Computed values

Formula  System  Method  Remark  Result
H interstitial near the interfaces of a HfO2/SiO2/Si(001) gate stack  lower Si(001)/a-SiO2 interface 4, 0.5 Å into the SiO2, coordinated to 1 O at q = +1, to 1 Si at q = -1  HSE06  one site in one model; its rebonding leaves an atom further out short of a bond; this method missed its lab check  Fermi contact coupling of 29Si at the atom carrying the most spin, charge state 0 -230.7 MHz
Si on C's site near the interface of SiO2 on the polar faces of 4H-SiC (model 3)  5.8 Å into the 4H-SiC from interface 2, the C face, (000-1), of 4H-SiC against SiO2, at a site bonded to 4 Si  HSE06  one site in one model; this method missed its lab check  Fermi contact coupling of 29Si at the atom carrying the most spin, charge state +1 -2.9 MHz
O vacancy defect near the interface of an amorphous SiO2 film with a β-Ga2O3(010) substrate  distance to interface 1 = 3.1 Å, in a-SiO2, Si coordination number 2  HSE06  one site in one model; this method missed its lab check  Fermi contact coupling of 29Si at the atom carrying the most spin, charge state +1 -358.0 MHz
silicon vacancy near the interface of SiO2 with the (001) surface of relaxed Si0.75Ge0.25  Si0.75Ge0.25 side of interface 1, d = 3.8 Å, NN = 1 Ge + 3 Si  HSE06  one site in one model; the defect moves or rebonds away from this site; this method missed its lab check  Fermi contact coupling of 29Si at the atom carrying the most spin, charge state -1 -564.7 MHz
O vacancy with 2 added H atoms near the monoclinic HfO2(001)/amorphous SiO2 interface  6.2 Å from interface 1 on the amorphous SiO2 side  HSE06  one site in one model; its depth differs with its charge; this method missed its lab check  Fermi contact coupling of 29Si at the atom carrying the most spin, charge state +1 -632.5 MHz
near-interface Si DB (three Si back bonds) with extra S in HfO2/Si(001)  in the silicon, 0.6 Å away from interface 1 with HfO2, top (001) face  HSE06  one site in one model; the passivant also bonds to other atoms; the defect moves or rebonds away from this site; this method missed its lab check  Fermi contact coupling of 29Si at the atom carrying the most spin, charge state 0 -337.8 MHz